Simulation summary

We ran r2SCAN+SOC on orthorhombic NbPtSi [Pnma] and found that its average DOS within approximately ±0.4 eV of the Fermi level is 0.527 states/eV per atom. When a neutral Pd antisite on the Sn site in rhombohedral Pd3AuSn2Sb6 [R-3] (24-atom supercell) is calculated with DFT (r2SCAN), the mean radial shift ⟨Δr⟩ of the defect's first neighbours (negative if inward) is -0.316 Å and the largest displacement of a host atom is 1.348 Å. When a (100)-oriented surface of monoclinic ordered Ga0.6Al0.4P [C2] (4.3 Å slab) is calculated with DFT (PBEsol), the CBM depth below vacuum is 4.26 eV. We ran DFT (r2SCAN) on trigonal Ta2V2CN3 [P3m1] and found that its cell length a is 3.142 Å, its c lattice constant is 11.27 Å, its ρ_calc is 8.926 g/cm³, its mean nearest-neighbor separation is 1.926 Å and its minimum distance between any two atoms is 1.825 Å. When rhombohedral Sc3BiC [R-3m] is calculated with hybrid DFT (HSE06), the cell volume per atom is 18.8 Å³ per atom. When a Sc dopant on a La site in anti-ThCr2Si2-type La2BiO2 (1 in every 10 substituted) is calculated with DFT (r2SCAN), the energy of substitution is 0.68 eV. When a (110)-oriented surface of tetragonal TiCoAgAl [P4mm] (4.0 Å slab) is calculated with hybrid DFT (HSE06), the workfunction is 4.31 eV. When the (110) surface of MnRuNiAl [F-43m] (8.2 Å film) is calculated with DFT (PBEsol), the workfunction is 4.77 eV. When an Au dopant on a Pd site (5-fold site) in triclinic Sr3Pd4Sn7 [P-1] (1 in every 8 substituted) is calculated with WC (remark: doubtful: it includes the strain energy of another functional's geometry), the energy of substitution is 0.49 eV. When a Hf dopant on a Zr site (site 2 of 2) in rhombohedral ordered Zr0.8Ti0.2N [R-3m] (25% Hf substitution) is calculated with revTPSS, the average DOS within approximately ±0.4 eV of the Fermi level is 0.348 states/eV per atom. We ran r2SCAN+D3(BJ) on a (111)-oriented surface of cubic Cu2P [Fm-3m] (15.6 Å slab) and found that its workfunction is 4.87 eV. When a (001)-oriented surface of monoclinic IrSb2 [P21/c] (12.2 Å slab) is calculated with DFT (r2SCAN), the surface formation energy is 1.09 J m⁻². When tetragonal TaNb2Mo5 [I4/mmm] is calculated with MGGAC, the average DOS within approximately ±0.4 eV of the Fermi level is 0.566 states/eV per atom. We ran M06-SX on orthorhombic Ba2Mg2AsPO [Cmcm] (remark: doubtful: it includes the strain energy of another functional's geometry) and found that its ΔE_mix vs. I4/mmm Ba2Mg2As2O and I4/mmm Ba2Mg2P2O is 2.764 meV atom⁻¹. We ran r2SCAN+rVV10 on a sheet of rhombohedral MgSnGe2O6 [R3] (3-layer stack) and found that its mean nearest-neighbor separation is 1.915 Å, its z_max − z_min of the atomic positions is 16.61 Å and its average spacing between adjacent layers is 6.526 Å. We ran vdW-DF3-opt1 on tetragonal Y2Sn3Sb [I41/amd] and found that its average DOS within approximately ±0.4 eV of the Fermi level is 0.381 states/eV per atom. When orthorhombic In4N2AsSb [Pmm2] is calculated with PBEsol+D3, the average DOS within approximately ±0.4 eV of the Fermi level is 0.247 states/eV per atom. We ran DFT (r2SCAN) on a Hg dopant on a Ga site in trigonal YCoGa [P31m] (1 in every 9 substituted) (remark: doubtful: the cells may differ in a second way, such as a distortion that only some of them made, so their differences needn't come from the stated change) and found that its energy of substitution is 0.80 eV. We ran DFT (PBEsol) on rhombohedral KIrF6 [R-3m] (remark: doubtful: two programs disagree under PBEsol) and found that its maximum local spin moment is 0.987 μ_B. When a neutral Sb-on-Mg antisite (site 1 of 3) in Ba2Mg4Sn3Sb [P-4m2] (40-atom cell) is calculated with DFT (r2SCAN), the mean radial shift ⟨Δr⟩ of the defect's first neighbours (negative if inward) is 0.099 Å and the largest displacement of a host atom is 0.117 Å. We ran WC on a S dopant on a Br site in tetragonal KHBr2 [I4/mcm] (1 in every 16 substituted) and found that its total magnetic moment per cell is 1 μ_B and its maximum local spin moment is 0.638 μ_B. We ran MACE-MPA-0 (machine-learned potential) on tetragonal Ti3Fe2Pd [P4/mmm] and found that its incompressibility is 146 GPa. We ran hybrid DFT (HSE06) on a Ru dopant on an In site in thortveitite-type In2Si2O7 (1 in every 6 substituted) and found that its calculated largest energy gap near the Fermi level is 2.462 eV, its calculated E_gap (HOMO-LUMO) is 2.462 eV, its total magnetic moment per cell is 1 μ_B and its maximum local spin moment is 0.734 μ_B. We ran DFT-LDA on the (010) surface of CsAsH [C2/m] (11.3 Å film) (remark: doubtful: it includes the strain energy of another functional's geometry) and found that its surface formation energy is 0.43 J m⁻². We ran vdW-DF on a neutral C vacancy (next to 1 Ge and 3 Si) in Ge5Si5C2 [P1] (24-atom cell) and found that its average DOS within approximately ±0.4 eV of the Fermi level is 0.188 states/eV per atom. We ran hybrid DFT (HSE06) on a (101) film of LaRu2Sb2 (film thickness ~8 Å, plane indexed on the ordered lattice, As replacing the outermost Sb atoms) and found that its calculated band gap is 0.00 eV. When a (100)-oriented surface of monoclinic W5Mo4 [C2/m] (18.9 Å slab) is calculated with DFT (r2SCAN), the mean nearest-neighbor separation is 2.687 Å, the slab thickness between the outermost nuclei is 17.05 Å and the minimum distance between any two atoms is 2.596 Å. We ran DFT (r2SCAN) on a Sn dopant on a Ge site in orthorhombic CdZnGeO4 [I212121] (1 in every 4 substituted) and found that its calculated largest energy gap near the Fermi level is 1.843 eV and its calculated E_gap (HOMO-LUMO) is 1.843 eV. Experiment gives undoped Mg3V2O8 (Cmce) an optical gap of 3.85 eV (fundamental absorption boundary, optical absorption). When Co substituting for Mg (site 1 of 2) in Mg3V2O8 [Cmce] (1 in 6) is calculated with DFT (PBEsol) (remark: doubtful), the calculated largest energy gap near the Fermi level is 0.595 eV. When a Sn dopant on a Si site (site 5 of 8) in monoclinic GeSi8C [Cm] (6.25% Sn substitution) is calculated with HISS+SOC (remark: doubtful: the cell isn't fully relaxed), the calculated largest energy gap near the Fermi level is 0.580 eV and the calculated E_gap (HOMO-LUMO) is 0.580 eV. We ran r2SCAN+SOC on the (111) surface of Pd6Ag2B [Fm-3m] (18.5 Å film) and found that its calculated band gap is 0.00 eV. When Sn substituting for Ga in Mg3Ga [Pmmn] (1 in 8) is calculated with DFT-LDA (remark: doubtful: it includes the strain energy of another functional's geometry), the energy of substitution is 0.07 eV.